Calculated properties

cesium rubidium lead fluoride CsRbPb2F6 in Pmc2_1 / DFT (r2SCAN) / magnetic moment 0.00 μB per atom
SiC: 4H-SiC with 1 B and 1 N added, and 1 C removed, structure 373d75 / PBEsol / energy from the start 0.17 eV